When trimethylaluminium adsorbed on a full inhibitor layer of bis(dimethylamino)dimethylsilane (bound by SiMe2(NMe2)2 + H* → SiC4H12N* + C2H7N; 2.1 per nm²) on amorphous SiO$_2$ surface bearing 4.1 OH groups per nm² (1.45 nm² cell) is calculated with transition-state theory on optB88-vdW//r2SCAN+rVV10 (remark: not checked against measurements; one patch of a glass that a learned potential made; the slab has a lower form; with estimated vibrations), the molecular desorption activation energy from the local Arrhenius slope at 250 °C is 1.23 eV, the base-10 logarithm of the rate constant for desorption of the intact molecule in s⁻¹ at 150 °C is 4.2, the base-10 logarithm of the rate constant for desorption of the intact molecule in s⁻¹ at 250 °C is 7.0 and the base-10 logarithm of the rate constant for desorption of the intact molecule in s⁻¹ at 350 °C is 8.9. When MoCl5 adsorbed on a full inhibitor layer of benzaldehyde (bound by benzaldehyde → C7H5O* + ½ H2; 2.0 per nm²) on bare W(110) (1.48 nm² cell) is calculated with transition-state theory on rev-vdW-DF2//r2SCAN+rVV10 (remark: not checked against measurements; with estimated vibrations), the molecular desorption activation energy from the local Arrhenius slope at 400 °C is 1.71 eV, the base-10 logarithm of the rate constant for desorption of the intact molecule in s⁻¹ at 250 °C is 2.1, the base-10 logarithm of the rate constant for desorption of the intact molecule in s⁻¹ at 400 °C is 5.8 and the base-10 logarithm of the rate constant for desorption of the intact molecule in s⁻¹ at 550 °C is 8.2.